Simulation summary

| formula | symmetry | case | functional | remark | result |
|---|---|---|---|---|---|
| near-interface O interstitial at HfO$_2$ on GaN(0001) | - | 3.5 Å into amorphous HfO$_2$ from interface 1 (Ga face, (0001), of GaN against HfO$_2$), bonded to 3 Hf + 1 O at charge 0 and to 4 Hf at charge -2 | HISS | one site in one model; includes a wider rearrangement of the stack; not converged with the cell's size; the same calculation in HSE06 missed its lab check | U_eff (q = -1) -1.48 eV |
| shorted thin-film capacitor of wurtzite-structured Al$_{0.67}$Sc$_{0.33}$N(0001) with Ru-terminated RuAl(001) as top and bottom electrodes | - | 8 cation planes thick, ordered alloy with zigzag chains of the rarer cation, CsCl-type RuAl strained to fit the film, abrupt single-domain model, polarized from bottom to top, with one N moved from the film's outermost layer into the electrode at the top interface, one per 83 Å², neutral cell | r²SCAN+rVV10 | not checked against measurements; the electrode is strained by up to 5.5% | energy to transfer that N atom into the electrode 3.11 eV; defect-induced Bader electron gain of the bottom electrode's own atoms 0.46; Bader electron transfer from the defect to the top electrode atoms -0.98; Bader partial charge of the migrated N -1.61 e; distance of the displaced N past the first metallic plane of the electrode 3.00 Å |
| underdense amorphous InGaZnO$_4$ of density 5.24 g/cm³ | - | In atom (with a share of the trapped electrons; neighbours O at 2.12, 2.12, 2.16 and 2.50 Å; nearest metal Zn at 2.69 Å; 1.7 Å from the defect) at an O vacancy with one H 2.5 Å away (charge -1; as H on metal; the missing O was bonded to 2 In and 2 Zn; the metals nearest to the vacant site are In at 1.7 Å, Zn at 1.8 Å, In at 2.1 Å, Zn at 2.3 Å and Ga at 3.4 Å) | LAK ΔSCF on r²SCAN geometries | not checked against measurements; a learned potential made the glass; it may ionize in a larger cell; metals trap two of the electrons, and in HSE06 such forms are almost never as stable as charge +1; without the cell's charged background, about 0.2 eV higher per unit of positive charge | In 3d chemical shift in binding energy, referenced to the average of all In sites in the defect-free film -0.76 eV |
| C2 surface species on a NiAl(100) slab with aluminum termination | - | - | RPBE//rev-vdW-DF2 | the same calculation in rev-vdW-DF2 missed its lab check | ΔE$_f$ [CH$_4$(g)/H$_2$(g) reference] 3.76 eV |
| hydroxylated bixbyite Y$_2$O$_3$(111) surface with 3.1 bridging OH groups per nm² | - | adsorbed product of the step OH* + CF3COOH → O2CCF3* + H2O, at a coverage of 0.52/nm² | r²SCAN on r²SCAN+rVV10 geometries | the product may have lower forms | change in the vacuum energy level from the adsorbate-free to the adsorbate-covered surface 0.32 eV |
| Si | - | $\mathrm{Ni_{i}}$–$\mathrm{Sn_{Si}}$ center, charge +1, spin 1/2, about Cs symmetry, nucleus: Si with 4 Si at 2.34 to 2.47 Å and 1 Ni at 2.37 Å, 2.37 Å from the atom with the most spin, mean of 2 alike | DD-PBE0 on HSE06 geometries | sensitive to the k-mesh | Voronoi spin population of the atom 0.015 electrons |
| reaction Ti(HN(CH3)2)CpN* → TiCpN* + HN(CH3)2* on N/Ti-terminated TiN(100) | - | - | rev-vdW-DF2 | - | titanium-nitrogen distance in the activated complex (bond being broken) 3.82 Å; magnitude of the imaginary frequency at the transition state in the rigid-slab approximation 28 cm⁻¹; Bader charge on the adsorbate in the transition state (net) -0.17 e; E$_{ZPE}$(TS) − E$_{ZPE}$(IS) -0.03 eV |
| clean Rh(111) | - | ordered monolayer of the thiol C11H22S (R-SH → RS* + ½ H2, R = undec-10-enyl), grafting density 4.02 molecules/nm², 1 per simulation cell | optB88-vdW on rev-vdW-DF2 geometries | not checked against measurements | energy of reaction per attached molecule starting from the unfunctionalised substrate and the gas (negative if downhill) -3.13 eV |
| S_O near the a-HfO$_2$/monolayer MoS$_2$ interface | - | distance to interface 2 = 0.9 Å, in a-HfO$_2$, Hf coordination number 3 | TASK | one site in one model; one charge is only metastable; a nearby site is lower; a lower state of another sort isn't counted; includes a wider rearrangement of the stack; not converged with the cell's size; the same calculation in HSE06 missed its lab check | +3/+2 transition energy above the valence-band top of single-layer MoS$_2$ -0.57 eV |
| NiSi | Pnma | vacancy-assisted Be migration, Si-substitutional, in a pair with V_Si, axes chosen so that c > a > b | r2SCAN | not checked against measurements; activation energies built on it missed their lab check | energy barrier for migration parallel to [010] 0.90 eV; E$_m$ (3D), upper bound 1.48 eV; maximum saddle-point energy of the dopant-moving jumps, with the lowest dopant–vacancy pair as zero 0.90 eV |
| Ni$_2$Si | Pnma | iron impurity atoms dissolved, chemical potentials bounded by the elemental phases or spontaneous vacancy formation, competing compounds not considered | r2SCAN | not checked against measurements | equilibrium activation energy for diffusion by the interstitial mechanism, relative to its most stable site (Ni-rich limit) 4.42 eV; equilibrium activation energy for diffusion by the interstitial mechanism, relative to its most stable site (Si-rich limit) 4.57 eV |
| gaseous Mn(CO)4 | - | name: tetracarbonylmanganese | binary-encounter-Bethe (BEB) theory on G0W0 levels//ωB97X-D3(BJ) | not checked against measurements; a ground state's spin is unsure | total cross section for ionization by electron impact at 8 eV 0.129 Å²; total cross section for ionization by electron impact at 10 eV 0.732 Å²; total cross section for ionization by electron impact at 12 eV 1.33 Å²; total cross section for ionization by electron impact at 15 eV 2.17 Å²; total cross section for ionization by electron impact at 20 eV 4.91 Å²; total cross section for ionization by electron impact at 30 eV 9.87 Å² |